Compound; Space group; Functional; Result
Y2Au3InAl4; P-4m2; r2SCAN meta-GGA; "mean Bader charge (Y) 1.73 e; mean Bader charge (Au) -2.89 e; mean Bader charge (In) -0.69 e; mean Bader charge (Al) 1.48 e"
Sc2PtGa3; Fmmm; r2SCAN meta-GGA; "mean Bader charge (Sc) 1.57 e; mean Bader charge (Pt) -1.77 e; mean Bader charge (Ga) -0.45 e"
MgMn6Ge6; Immm; r2SCAN meta-GGA; "mean Bader charge (Mg) 1.63 e; mean Bader charge (Mn) 0.36 e; mean Bader charge (Ge) -0.63 e"
HfPoS; P3m1; r2SCAN+rVV10; "mean Bader charge (Hf) 1.92 e; mean Bader charge (Po) -0.71 e; mean Bader charge (S) -1.21 e"
CH5B9Br5Cs; P4/nmm; r2SCAN+rVV10; "mean Bader charge (Cs) 0.87 e; mean Bader charge (B) 0.76 e; mean Bader charge (C) -2.36 e; mean Bader charge (H) -0.45 e; mean Bader charge (Br) -0.63 e"
orthorhombic perovskite CaCoO3; Pnma; r2SCAN+U; "mean Bader charge (Ca) 1.61 e; mean Bader charge (Co) 1.73 e; mean Bader charge (O) -1.11 e"
Rh6Ga2B; Fm-3m; r2SCAN meta-GGA; "mean Bader charge (Rh) -0.28 e; mean Bader charge (Ga) 0.70 e; mean Bader charge (B) 0.29 e"
C10H18O4Sn2; P-1; r2SCAN+rVV10; "mean Bader charge (Sn) 1.82 e; mean Bader charge (H) 0.04 e; mean Bader charge (C) 0.08 e; mean Bader charge (O) -1.28 e"
PbCdSnBr6; P42nm; r2SCAN+rVV10; "mean Bader charge (Pb) 1.22 e; mean Bader charge (Cd) 1.11 e; mean Bader charge (Sn) 1.23 e; mean Bader charge (Br) -0.59 e"
C15H14BrNO; C2; r2SCAN+rVV10; "mean Bader charge (C) 0.09 e; mean Bader charge (H) 0.09 e; mean Bader charge (O) -1.21 e; mean Bader charge (N) -1.27 e; mean Bader charge (Br) -0.09 e"
Ca4AgGa; P4/mmm; r2SCAN meta-GGA; "mean Bader charge (Ca) 1.15 e; mean Bader charge (Ag) -2.46 e; mean Bader charge (Ga) -2.15 e"
In3Ga2Sn3; Immm; r2SCAN meta-GGA; "mean Bader charge (In) 0.14 e; mean Bader charge (Ga) -0.09 e; mean Bader charge (Sn) -0.07 e"
Pd2PtZn4; Cmmm; r2SCAN meta-GGA; "mean Bader charge (Pd) -0.53 e; mean Bader charge (Pt) -0.89 e; mean Bader charge (Zn) 0.49 e"
Ca3Pd2Zn9; Immm; r2SCAN meta-GGA; "mean Bader charge (Ca) 1.37 e; mean Bader charge (Pd) -0.84 e; mean Bader charge (Zn) -0.27 e"
LiCdInCl6; P-31c; r2SCAN meta-GGA; "mean Bader charge (Li) 0.91 e; mean Bader charge (Cd) 1.27 e; mean Bader charge (In) 1.76 e; mean Bader charge (Cl) -0.66 e"
Ni3Zn2Ge; P-3m1; r2SCAN meta-GGA; "mean Bader charge (Ni) -0.20 e; mean Bader charge (Zn) 0.30 e; mean Bader charge (Ge) 0.02 e"